LDA (VWN) gives a (111)-oriented L12 Co$_{3}$Ta surface (Pm$\bar{3}$m) (8.3 Å film) a density of states within about 0.2 eV of the Fermi level of 1.603 states/eV per atom.

vdW-DF-C09 predicts that the (11-20) surface of Nb2CN (P3m1) (5.0 Å film) has a density of states within about 0.2 eV of the Fermi level of 0.377 states/eV per atom.

DFT-PBEsol predicts that the (010) surface of rammelsbergite (NiAs2) (Pnnm) (11.5 Å film) has a density of states within about 0.2 eV of the Fermi level of 0.488 states/eV per atom.

DFT-PBEsol predicts that a (100)-oriented NiSi surface (Pmmn) (8.8 Å film) has a density of states within about 0.2 eV of the Fermi level of 0.388 states/eV per atom.

DFT-PBE gives a (100)-oriented MnP-type PdSn surface (6.2 Å film) a density of states within about 0.2 eV of the Fermi level of 0.548 states/eV per atom.

DFT-PBE gives a (110) surface slab of Al$_{2}$NiRu (about 10 Å thick, with Co for the outermost Al) a density of states within about 0.2 eV of the Fermi level of 0.930 states/eV per atom, a spin polarisation near the Fermi level of -42.39 % and a largest spin moment on one atom of 1.711 μB.

DFT-PBE gives a (0001)-oriented Ni$_{3}$S$_{2}$ surface (R32) (9.3 Å film) a density of states within about 0.2 eV of the Fermi level of 0.878 states/eV per atom.

DFT-PBE gives a (11$\bar{2}$0)-oriented PtTe surface (R$\bar{3}$m) (5.9 Å film) a density of states within about 0.2 eV of the Fermi level of 0.612 states/eV per atom.

WC gives a (10$\bar{1}$0)-oriented NiAs-type CrSb surface (3.4 Å film) a density of states within about 0.2 eV of the Fermi level of 0.971 states/eV per atom, a spin polarisation near the Fermi level of 19.85 % and a largest spin moment on one atom of 3.547 μB.

DFT-PBE gives a (10$\bar{1}$0)-oriented HfZr surface (R$\bar{3}$m) (5.5 Å film) a density of states within about 0.2 eV of the Fermi level of 1.413 states/eV per atom.

DFT-PBEsol predicts that a (100)-oriented Cu$_{5}$Pt surface (C2/m) (10.5 Å film) has a density of states within about 0.2 eV of the Fermi level of 0.383 states/eV per atom.

PBE+D3 predicts that a (110)-oriented face-centered cubic Cu surface (14.2 Å film) has a density of states within about 0.2 eV of the Fermi level of 0.297 states/eV per atom.

DFT-PBEsol gives a (110)-oriented NiPtSi surface (F$\bar{4}$3m) (9.7 Å film) a density of states within about 0.2 eV of the Fermi level of 0.421 states/eV per atom.

DFT-PBEsol predicts that a (111) surface slab of Au (about 9 Å thick, with In for the outermost Au) (remark: doubtful) has a density of states within about 0.2 eV of the Fermi level of 0.383 states/eV per atom.

DFT-PBEsol predicts that a (111) surface slab of Ni (about 10 Å thick) has a density of states within about 0.2 eV of the Fermi level of 1.722 states/eV per atom, a spin polarisation near the Fermi level of -80.08 % and a largest spin moment on one atom of 0.708 μB.

DFT-PBEsol gives FeCo6 (R-3m) a density of states within about 0.2 eV of the Fermi level of 1.118 states/eV per atom, a spin polarisation near the Fermi level of -60.36 % and a largest spin moment on one atom of 2.254 μB.

DFT-PBE predicts that MnNiZn$_{2}$ (P4/mmm) has a density of states within about 0.2 eV of the Fermi level of 0.598 states/eV per atom, a mean Fermi velocity of 4.163 10⁵ m/s, a spin polarisation near the Fermi level of -38.25 % and a largest spin moment on one atom of 2.643 μB.

DFT (LDA) predicts that a free-standing 2D crystal of CuO$_{2}$Sn (P4mm) (2 layers) (remark: doubtful) has a density of states within about 0.2 eV of the Fermi level of 0.331 states/eV per atom.

DFT-PBE predicts that a (11$\bar{2}$0)-oriented CNNbZr surface (P3m1) (9.4 Å film) has a density of states within about 0.2 eV of the Fermi level of 0.489 states/eV per atom.

DFT-PBE predicts that a (100)-oriented Cu$_{2}$Ge$_{2}$Sr surface (I4/mmm) (4.2 Å film) (remark: doubtful) has a density of states within about 0.2 eV of the Fermi level of 0.588 states/eV per atom.

DFT-PBE predicts that the (100) surface of Au3Bi (Pmmn) (11.6 Å film) (remark: doubtful) has a density of states within about 0.2 eV of the Fermi level of 0.371 states/eV per atom.

RPBE gives a (10-10) film of Al (about 7 Å thick) a density of states within about 0.2 eV of the Fermi level of 0.445 states/eV per atom.

DFT-PBEsol predicts that a (10$\bar{1}$0)-oriented ReSiZr surface (P$\bar{6}$2m) (12.0 Å film) has a density of states within about 0.2 eV of the Fermi level of 0.548 states/eV per atom.

r²SCAN+SOC predicts that a (100)-oriented As$_{2}$Ru$_{2}$Sr surface (I4/mmm) (4.2 Å film) (remark: doubtful) has a density of states within about 0.2 eV of the Fermi level of 0.588 states/eV per atom.